Calculated properties

* Na2OsTaO6 [C2/m]: r2SCAN+rVV10 largest atomic magnetic moment 1.21 μ_B, volume magnetization μ_0M 0.00 T, abs((N_↑ − N_↓)/(N_↑ + N_↓)) at E_F 0.0 %, energy change from FM to the most stable non-FM ordering -177 meV per magnetic atom
* rhombohedral aluminium fluoride: HSE06 ΔE_f -3.73 eV atom⁻¹ [observed: formation enthalpy = -1510.4 kJ/mol (single crystal, 298.15 K, fluorine combustion calorimetry)]
* Cs2AgNiF6 [I4/mmm]: r2SCAN+U density 5.54 g/cm^3, E_compound − E_competing phases 15 meV atom⁻¹
* Rb2TcOF4 [Immm]: r2SCAN density 3.82 g/cm^3, E_compound − E_competing phases 50 meV atom⁻¹, cohesive energy of the solid 4.38 eV atom⁻¹
* Y2Pd4P3 [I-4m2]: r2SCAN ΔE_f -1.12 eV atom⁻¹
* Mg(OH)2·H2O [C2]: r2SCAN+rVV10 ΔE_f -1.55 eV atom⁻¹
* cyclooctasulfur monoxide (S8O) [Cmc21]: r2SCAN+D4 density 1.94 g/cm^3, E_compound − E_competing phases 68 meV atom⁻¹ [observed: S8O (Pca21): density = 2.13 g/cm³]
* NiPdF6 [R-3]: r2SCAN density 4.98 g/cm^3, E_compound − E_competing phases -71 meV atom⁻¹, cohesive energy of the solid 3.54 eV atom⁻¹
* LiYB4 [Cmmm]: r2SCAN density 3.77 g/cm^3, E_compound − E_competing phases 99 meV atom⁻¹, cohesive energy of the solid 5.53 eV atom⁻¹, total DOS at the Fermi energy 0.29 per eV per atom
* Cs4Na12Ba [P-6m2]: r2SCAN mean atomic volume 54.9 Å^3/atom
* Cr2CoH5 [I4mm]: a test of r2SCAN's magnetic order (no splitting calculated) average altermagnetic spin splitting (HSE06) 0.000 eV
* ScZrCoNiGa2 [Pmn21], without spin polarization: PBE mean atomic volume 15.8 Å^3/atom
* Pb2InBr5 [I4/mcm]: r2SCAN+rVV10 magnetization M 0.00 μB per atom
* LaNdGeS [I-4m2]: r2SCAN+rVV10 ΔE_f -1.74 eV atom⁻¹
* Mn2PN3 [Cmc21], element: Mn: r2SCAN+U+V (U and V by linear response) band gap calculated with r²SCAN+U+V 3.31 eV
* LiAlP2O7 [P21]: HSE06 computed direct gap E_g^dir 7.73 eV, density 2.85 g/cm^3, E_compound − E_competing phases 2 meV atom⁻¹
* RbBiCo2O6 [C2/m]: r2SCAN+rVV10 magnetization M 0.00 μB per atom
* Li2NiZrO4 [I-4m2]: r2SCAN density 4.96 g/cm^3, E_compound − E_competing phases 11 meV atom⁻¹, cohesive energy of the solid 5.61 eV atom⁻¹
* tetragonal Cu3SnS4: r2SCAN computed E_gap 0.00 eV [observed: Cu3SnS4 (tetragonal, I-42m): optical gap = 1.47 eV (film, direct, p-type, 9.1e20 cm-3 holes, Tauc plot)]
* CsLa2Br5 [I4/mcm]: r2SCAN+rVV10 magnetization M 0.00 μB per atom
* Rb4Fe2O3 [C2/m]: r2SCAN mean atomic volume 24.5 Å^3/atom
* sodium orthoplumbate (Na4PbO4) [P-1]: r2SCAN ion-clamped dielectric constant (r²SCAN) 3.19
* Ca2CdN2 [I4/mmm]: r2SCAN computed direct gap E_g^dir 1.08 eV
* Mn2Se2O7 [C2]: HSE06 magnetization M 0.00 μB per atom
* BaPd3Pb2 [Pmmn]: r2SCAN mean atomic volume 24.0 Å^3/atom
* Mn2CrSe3 [P63/mcm]: a test of r2SCAN's magnetic order (no splitting calculated) average altermagnetic spin splitting (HSE06) 0.000 eV
* lithium fluoroborate (LiBF4) [I-42m]: HSEsol computed E_gap 10.91 eV
* Ti3Pt3Ge2Si [P3m1]: r2SCAN magnetization M 0.00 μB per atom
* MgCrAs2 [I-42d]: PBE density 3.85 g/cm^3, E_compound − E_competing phases 337 meV atom⁻¹, cohesive energy of the solid 2.92 eV atom⁻¹, total DOS at the Fermi energy 0.44 per eV per atom
* LiMgPt2 [P4/mmm], no spin: r2SCAN computed E_gap 0.00 eV
* GdNb2B2H4 [Cmmm]: r2SCAN density 7.32 g/cm^3, cohesive energy of the solid 4.85 eV atom⁻¹, total DOS at the Fermi energy 0.291 per eV per atom
* rock-salt holmium monosulfide: r2SCAN+rVV10 (remark: 4f moments left out) magnetization M 0.00 μB per atom